Computed values

Q: What does r²SCAN give for ordered Sc0.5Al0.5N (Pna21)?
A: The density is 3.42 g/cm³, the energy above competing phases is 177 meV/atom and the cohesive energy is 6.03 eV/atom.